DFT results

[r2SCAN+rVV10] a-SiO2 surface at a coverage of 4.1 OH/nm², band of the antisymmetric deformation of CH3 bonded to C (mixed with the scissor of CH2 bonded to two C; 2 modes per cell) at the reacting site after the step O-H* + O-Si(nPr)Cl2* → (O)2Si(nPr)Cl* + HCl (earlier: Si(nPr)Cl3 binds at O-H and loses Cl as HCl), lateral cell size 1.5 nm² (remark: such values missed their lab check in r2SCAN+rVV10; one small patch, and a learned potential made the glass; the product may have lower forms): intensity-weighted harmonic frequency ΣI_iω_i/ΣI_i = 1492 1/cm, harmonic frequency with H replaced by D = 1081 1/cm
[PBEsol] β-phase Si3N4 (0001) surface with areal densities of 6.0 NH2/nm² and 6.0 NH/nm², band of the Si-N stretch of NH2 bonded to Si (2 modes per cell) at the reacting site before the step N-H* + SiMe3Cl → N-SiMe3* + HCl, lateral cell size 1.5 nm² (remark: such values missed their lab check in r2SCAN+rVV10): intensity-weighted harmonic frequency ΣI_iω_i/ΣI_i = 827 1/cm
[PBEsol] HfO2(-111) (monoclinic, clean surface), band of the antisymmetric N-C stretch of CH3 bonded to N (mixed with the rock of CH3 bonded to N; one mode per cell) at the reacting site after the step SiMe3(NMe2) → SiMe3* + NMe2*, lateral cell size 1.3 nm² (remark: such values missed their lab check in r2SCAN+rVV10; the product may have lower forms): harm. freq. = 1009 1/cm
[PBEsol] bare molybdenum (110) substrate, band of the bend of CH bonded to two C and two Mo (mixed with the C-C stretch of CH bonded to two C and Mo; the highest in wavenumber of 7 such; one mode per cell) at the reacting site before the step C5H5* → C5H4* + H* (earlier: Cp is adsorbed alone), lateral cell size 1.1 nm² (remark: such values missed their lab check in r2SCAN+rVV10): harm. freq. = 1306 1/cm